First-principles data

Task: estimate the B3LYP-D4/C-PCM with no outer waters result for [Cu(C$_{3}$H$_{4}$N$_{2}$)$_{2}$(OH)(H$_{2}$O)$_{2}$]+ in aqueous media (square pyramidal, doublet, ligand bound by 2 ring N, protonated at ring N ×2; ligand, in any protonation state: imidazole).
Answer: shortest bond length from Cu to the ligand's ring N 1.999 Å, longest bond length from Cu to the ligand's ring N 2.012 Å, bond length from Cu to hydroxide 1.909 Å, shortest bond length from Cu to water 2.116 Å and longest bond length from Cu to water 2.411 Å